Calculated properties

crystal, symmetry, system, theory, remark, result
GaN capped with SiO2 on its polar surfaces, -, Si atom (bonded to 3 O at 1.60 to 1.97 Å and 1 Si at 2.39 Å; 0.9 Å from the defect's centre; 2.0 Å into the amorphous SiO2 from the interface at the N face (000-1) of GaN) at an O vacancy (charge 0; 2.7 Å into the amorphous SiO2 from the interface at the N face (000-1) of GaN) in a stack, PBEsol ΔSCF on HSE06 geometries, atoms' shifts narrowly missed their lab check; one small model of the interface; the frozen core made Si's shifts 12% too large in test molecules, core-level Si 2p binding-energy shift (relative to the mean line inside the amorphous SiO2 without the defect) -0.20 eV; initial-state part of the Si 2p shift (relative to the mean line inside the amorphous SiO2 without the defect) 0.73 eV; final-state (screening) part of the Si 2p shift (relative to the mean line inside the amorphous SiO2 without the defect) -0.93 eV
m-HfO2(001) on a-SiO2, -, Si atom (bonded to 3 O at 1.62 to 1.71 Å and 1 Si at 2.36 Å; 1.4 Å from the defect's centre; 1.5 Å into the amorphous SiO2 from the interface) at an O vacancy (charge 0; 2.0 Å into the amorphous SiO2 from the interface) in a stack, HSE06 ΔSCF, atoms' shifts narrowly missed their lab check; one small model of the interface; the frozen core made Si's shifts 12% too large in test molecules, core-level Si 2p binding-energy shift (relative to the same atom without the defect) -1.01 eV
4H-SiC, P63mc, "Be on C's site, 4H polytype, charge +4, on the C site with 4 Si at 1.89 Å, atom: Si with 3 C at 1.82 to 1.89 Å and 1 Be at 2.32 Å, 2.1 Å from the defect", HSE06 ΔSCF on r²SCAN geometries, such values missed their lab check; the frozen core may make Si's shifts 10 to 20% too large, core-level Si 2p binding-energy shift (relative to the same site in the perfect crystal) 1.97 eV; core-level Si 2p binding-energy shift (relative to the mean over Si's sites in the perfect crystal) 1.99 eV
nitrided SiO2 layer on the basal faces of 4H-SiC, -, Si atom (bonded to 3 O at 1.65 to 1.66 Å and 1 Si at 2.58 Å; 1.6 Å from the defect's centre; 5.2 Å into the amorphous SiO2 from the interface at the Si face (0001) of 4H-SiC) at an O vacancy (charge 0; 3.9 Å into the amorphous SiO2 from the interface at the Si face (0001) of 4H-SiC) in a stack, r²SCAN ΔSCF on HSE06 geometries, atoms' shifts narrowly missed their lab check; one small model of the interface; the frozen core made Si's shifts 12% too large in test molecules, core-level Si 2p binding-energy shift (relative to the same atom without the defect) -0.93 eV
"SiO2/Si(001) (biaxial strain: 1.5%, compressive)", -, Si atom (bonded to 3 Si at 2.36 to 2.38 Å; 0.0 Å from the defect's centre; 0.5 Å into the Si from the interface) at a Si dangling bond (backed by three Si) (charge -1; 0.5 Å into the Si from the interface) in a stack, HSE06 ΔSCF, atoms' shifts narrowly missed their lab check; one small model of the interface; the frozen core made Si's shifts 12% too large in test molecules, core-level Si 2p binding-energy shift (relative to the mean line inside the Si without the defect) -1.42 eV
SiO2 on Si3N4, -, Si atom (bonded to 3 O at 1.59 to 1.83 Å and 1 N at 1.67 Å; 2.5 Å from the defect's centre; 1.2 Å into the amorphous SiO2 from the interface) at an O vacancy (charge +2; 0.2 Å into the amorphous SiO2 from the interface) in a stack, PBEsol ΔSCF on HSE06 geometries, atoms' shifts narrowly missed their lab check; one small model of the interface; the defect has rebonded away from its first site; a final state kept from drawing electrons into an empty level; the frozen core made Si's shifts 12% too large in test molecules; includes this model's interface dipole, core-level Si 2p binding-energy shift (relative to the mean line inside the amorphous Si3N4 without the defect) 2.99 eV; initial-state part of the Si 2p shift (relative to the mean line inside the amorphous Si3N4 without the defect) 2.56 eV; final-state (screening) part of the Si 2p shift (relative to the mean line inside the amorphous Si3N4 without the defect) 0.43 eV
GaN capped with Si3N4 on its polar surfaces, -, Si atom (bonded to 4 N at 1.70 to 1.80 Å; 1.8 Å from the defect's centre; 2.6 Å into the amorphous Si3N4 from the interface at the Ga face (0001) of GaN) at an N dangling bond (backed by two Si) (charge -1; 3.2 Å into the amorphous Si3N4 from the interface at the Ga face (0001) of GaN) in a stack, PBEsol ΔSCF on HSE06 geometries, atoms' shifts narrowly missed their lab check; one small model of the interface; the defect has rebonded away from its first site; the frozen core made Si's shifts 12% too large in test molecules, core-level Si 2p binding-energy shift (relative to the same atom without the defect) -0.77 eV; initial-state part of the Si 2p shift (relative to the same atom without the defect) -0.77 eV; final-state (screening) part of the Si 2p shift (relative to the same atom without the defect) 0.00 eV
Si4O5N2 on Si(001), -, Si atom (bonded to 4 Si at 2.31 to 2.35 Å; 2.8 Å from the defect's centre; 5.1 Å into the Si from the interface) at interstitial H (charge +1; 5.4 Å into the Si from the interface) in a stack, r²SCAN ΔSCF on HSE06 geometries, atoms' shifts narrowly missed their lab check; one small model of the interface; the frozen core made Si's shifts 12% too large in test molecules, core-level Si 2p binding-energy shift (relative to the mean line inside the Si without the defect) 0.27 eV
Si2N2O on Si(001), -, Si atom (bonded to 3 N at 1.67 to 1.74 Å and 1 O at 1.87 Å; 1.9 Å from the defect's centre; 2.1 Å into the amorphous Si2N2O from the interface) at an N vacancy (charge +1; 2.7 Å into the amorphous Si2N2O from the interface) in a stack, HSE06 ΔSCF, atoms' shifts narrowly missed their lab check; one small model of the interface; atoms move off their sites; the frozen core made Si's shifts 12% too large in test molecules; includes this model's interface dipole, core-level Si 2p binding-energy shift (relative to the mean line inside the Si without the defect) 3.76 eV